Simulation summary

With DD-PBE0 on HSE06 geometries, we obtain for the complex formed by substitutional Cd on the Ga site and substitutional S on the N site in gallium nitride (charge +1, spin 1/2, about C1 symmetry, nucleus: S with 3 Ga at 2.22 to 2.24 Å and 1 Cd at 2.40 Å, part of the defect, 3.48 Å from the atom with the most spin) (remark: the isotropic part lacks core polarization) an isotropic ³³S hyperfine coupling a of -1.28 MHz and an axial ³³S hyperfine coupling b (A∥ = a + 2b) of 2.52 MHz.